Task: estimate the DD-r2SCANH result for Ag3CuCl4 (space group I-42m) (+3.6% biaxial strain in the (100) plane, other dimensions held).
Answer: calculated minimum direct band gap 3.163 eV

Task: estimate the HSE06 result for BiTlF$_{6}$ (space group No. 148).
Answer: calculated minimum direct band gap 4.353 eV

Q: What does HSE06 give for InAu$_{2}$AsS$_{4}$ (space group No. 1) (at 6 GPa)?
A: The calculated minimum direct band gap is 1.302 eV.

Task: estimate the PBE0 result for LuBiO$_{3}$ (space group No. 148).
Answer: calculated minimum direct band gap 4.378 eV

Task: estimate the HSE06 result for LaAgZnSb$_{2}$ (space group No. 156).
Answer: calculated minimum direct band gap 0.467 eV

Q: What does MN12-SX give for β-TeO$_{3}$ ((0001)-plane biaxial strain: +2.4%)?
A: The calculated minimum direct band gap is 3.084 eV.

Task: estimate the HSE06 result for tetragonal Na₂PSe₄Tl (space group I-42m).
Answer: calculated minimum direct band gap 2.867 eV

Task: estimate the RS-DDH result for Zn$_{2}$SnSiO$_{6}$ (space group No. 146).
Answer: calculated minimum direct band gap 4.763 eV

Q: What does PBEsol give for ScGaN$_{2}$ (space group No. 10) ((100)-plane biaxial strain: +2.4%)?
A: The calculated minimum direct band gap is 1.099 eV.

Task: estimate the HSE06 result for GaAlSb$_{2}$ (space group No. 12).
Answer: calculated minimum direct band gap 1.017 eV

Q: What does HSE06 give for In$_{4}$N$_{2}$PAs (space group No. 82) ((001)-plane biaxial strain: +1.5%)?
A: The calculated minimum direct band gap is 0.272 eV, the energy relative to the unstrained structure is 3.171 meV per atom and the average in-plane stress (tensile positive) is 1.588 GPa.

Q: What does LDA (VWN) give for BeTe (space group No. 216)?
A: The calculated minimum direct band gap is 3.573 eV.
In experiments on BeTe (F-43m), the smallest direct gap is 4.1 eV (zinc blende, 300 K, optical reflection).

Q: What does HSE06 give for BaSiSe$_{3}$ (space group No. 12)?
A: The calculated minimum direct band gap is 3.347 eV.

Q: What does r2SCAN give for rutile SnO$_{2}$ (applied [001]–[110] shear of +2.4%)?
A: The calculated minimum direct band gap is 1.762 eV.
In experiments on SnO2 (P42/mnm), the band gap is 3.5 eV (n-type electrode).

Task: estimate the HSE06+D3(BJ) result for PN$_{2}$F$_{5}$ (space group No. 1) (at 3 GPa).
Answer: calculated minimum direct band gap 10.18 eV

Task: estimate the LDA result for VMnAl2 (space group F-43m).
Answer: calculated minimum direct band gap 0.575 eV

Task: estimate the HSE06 result for Rb$_{2}$PdH$_{2}$ (space group No. 139) (in the unit cell of Cs$_{2}$PdH$_{2}$).
Answer: calculated minimum direct band gap 1.970 eV

Task: estimate the RS-DDH result for O1-NiO$_{2}$.
Answer: calculated minimum direct band gap 2.543 eV

Q: What does PBEsol give for Mg$_{2}$SiSeS$_{3}$ (space group No. 1)?
A: The calculated minimum direct band gap is 2.789 eV.

Task: estimate the r2SCAN result for ZnCd4S4Te (space group I-4).
Answer: calculated minimum direct band gap 1.505 eV

Q: What does HSE06 give for Ag$_{2}$BiGaO$_{4}$ (space group No. 164)?
A: The calculated minimum direct band gap is 2.701 eV, the m$_{h}$* (harmonic average over directions) is 1.823 m_0, the Voigt–Reuss–Hill shear modulus is 22.86 GPa, the polycrystalline Young's modulus (Hill) is 64.11 GPa, the elastic stiffness coefficient c$_{11}$ is 121.0 GPa and the elastic stiffness coefficient c$_{12}$ is 82.23 GPa.

Task: estimate the r2SCAN0 result for Al$_{4}$PAs$_{3}$ (space group No. 25) (in the unit cell of Ga$_{4}$PAs$_{3}$).
Answer: calculated minimum direct band gap 2.991 eV

Q: What does WC give for NaTlBa2Br6 (space group R3)?
A: The calculated minimum direct band gap is 4.174 eV.

Task: estimate the PBE0-1/3 result for Cd$_{4}$Se$_{3}$Te (space group No. 25).
Answer: calculated minimum direct band gap 2.455 eV